Simulation summary

ZrAlSb₂ (space group Amm2)
functional: r2SCAN
density of states within about 0.2 eV of the Fermi level: 0.271 states/eV per atom
mean Fermi velocity: 7.022 10⁵ m/s
Drude plasma energy (mean over directions): 4.220 eV
resistivity times mean free path, ρλ (mean over directions): 23.67 10⁻¹⁶ Ω m²

ZrMo₃N₂ (space group Amm2)
functional: r2SCAN
volume: 13 Å³/atom

Pd₃Zn (space group R3̄m)
functional: r²SCAN-L
volume: 15 Å³/atom

NbAgRu (space group P6₃/mmc)
functional: PBEsol
remark: without LO-TO splitting
highest zone-center phonon: 239 cm-1

PdPt₂TeS₅ (space group Cm)
functional: r²SCAN+D3(BJ)
density: 7.338 g/cm³
mean distance to the nearest neighbour: 2.410 Å
lattice constant a: 12.12 Å
lattice constant b: 3.618 Å
lattice constant c: 8.153 Å
β of the conventional cell: 96.50 °

RbAcSeTe (space group R3m)
functional: HSE03
calculated smallest direct gap: 2.931 eV

HfS₃ (space group P2₁/m), uniaxially strained by +4.5% along [010]
functional: rVV10
lowest optical phonon at the zone centre (negative if imaginary): 68.03 cm⁻¹

SrCa₂NSb (space group P4/mmm)
functional: WC
formation energy: -1.1 eV/atom

TaIr₂Cu (space group I4/mmm), biaxially strained by +0.8% in the (001) plane
functional: BLYP
volume: 16 Å³/atom

Y2CuAl (space group Fm-3m)
functional: PET-OMat-S (machine-learned potential)
shear modulus (Hill average): 28.18 GPa
Young's modulus (Hill average): 73.64 GPa
elastic constant C11: 85.19 GPa
elastic constant C12: 52.54 GPa
elastic constant C44: 40.62 GPa
Poisson's ratio (Hill average): 0.306

ordered PdIn₀.₅Ga₀.₅ (space group P4/mmm)
functional: r2SCAN
formation energy: -0.6 eV/atom

TiMoCN (space group P4mm)
functional: MACE-MPA-0 (machine-learned potential)
shear modulus (Hill average): 137.9 GPa
Young's modulus (Hill average): 357.6 GPa
elastic constant C11: 523.7 GPa
elastic constant C12: 268.0 GPa
elastic constant C13: 145.7 GPa
elastic constant C33: 493.5 GPa